First-principles data

Task: estimate the ωB97M-V/C-PCM//B3LYP-D4 with no outer waters result for the reaction of aqueous MoO(OH)3(H2O) with H3PO4 to form MoO(H2PO4)(OH)2(H2O)2 (ligand, in any protonation state: phosphate) (remark: not checked against measurements, and ωB97M-V/SMD's mean absolute error on binding constants is 9.3 log units).
Answer: log10 equilibrium constant (25 °C) 5.5